DFT results

## a free-standing (001) film of 6 cation layers cut from polar orthorhombic (Pca21) Hf0.5Zr0.5O2, polar axis c, Hf and Zr in alternate planes, with 2 × (O added as a peroxide) on each face per 26 Å² cell, faces named by its polarization as cut
r²SCAN+rVV10 results
remark: not checked against measurements; the film left that phase as it relaxed, and what it became depends on the search
mean bond length of peroxide O bound to 1 cation (at the polarization's positive face): 2.02 Å
mean Bader charge of peroxide O bound to 1 cation (at the polarization's positive face): -0.51 e